| crystal | space group | case | theory | result |
|---|---|---|---|---|
| BeO | F-43m | +3% biaxial strain in the (001) plane | PET-OMat-S (machine-learned potential) | total energy per atom referenced to zero strain 13.87 meV atom⁻¹; average in-plane stress (tensile positive) 10.60 GPa |
| AgK2O4Sb | I-4 | -2% equibiaxial strain in (001) | DFT-PBEsol | total energy per atom referenced to zero strain 2.372 meV atom⁻¹; average in-plane stress (tensile positive) -0.877 GPa |
| cubic InN | - | under uniaxial strain of +2.4% in the [111] direction | MS0 | total energy per atom referenced to zero strain 4.722 meV atom⁻¹; uniaxial stress σ (positive in tension) 4.612 GPa |
| Ag2AsCuTe4 | I-4 | +2% equibiaxial strain in (110) | HISS | total energy per atom referenced to zero strain 5.510 meV atom⁻¹; average in-plane stress (tensile positive) 1.459 GPa |
| Ca2LiPSe | P4/mmm | (001)-plane biaxial strain: -4.5%, cell clamped out of plane | DFT (LDA) | total energy per atom referenced to zero strain 49.63 meV atom⁻¹; average in-plane stress (tensile positive) -8.020 GPa |
| scheelite O4ScV | - | +0.75% equibiaxial strain in (001) | PET-OMat-S (machine-learned potential) | total energy per atom referenced to zero strain 1.123 meV atom⁻¹; average in-plane stress (tensile positive) 2.194 GPa |
| AlGa3Mg2O8 | R3m | -2.25% equibiaxial strain in (0001) | DFT-PBEsol | total energy per atom referenced to zero strain 12.71 meV atom⁻¹; average in-plane stress (tensile positive) -9.198 GPa |
| Cd3SeTe3Zn | R3m | (10-10)-plane biaxial strain: -2.25%, cell clamped out of plane | SevenNet-0 (machine-learned potential) | total energy per atom referenced to zero strain 9.240 meV atom⁻¹; average in-plane stress (tensile positive) -2.133 GPa |
| C6Mo3Si2Ti | P3m1 | under uniaxial strain of -0.75% in the [0001] direction | MACE-MPA-0 (machine-learned potential) | total energy per atom referenced to zero strain 0.276 meV atom⁻¹; uniaxial stress σ (positive in tension) -1.030 GPa |
| Li2BaTiO4 | I-42m | +1.5% uniaxial strain along [001] | DFT (LDA) | total energy per atom referenced to zero strain 0.888 meV atom⁻¹; uniaxial stress σ (positive in tension) 1.600 GPa |
| AgF2K | P63/mmc | -1.5% equibiaxial strain in (11-20) | r²SCAN+D3(BJ) | total energy per atom referenced to zero strain 1.249 meV atom⁻¹; average in-plane stress (tensile positive) -0.820 GPa |
| RuPd5 | P-62m | +3% uniaxial strain along [11-20], other dimensions held | MACE-MPA-0 (machine-learned potential) | total energy per atom referenced to zero strain 8.944 meV atom⁻¹; uniaxial stress σ (positive in tension) 5.997 GPa |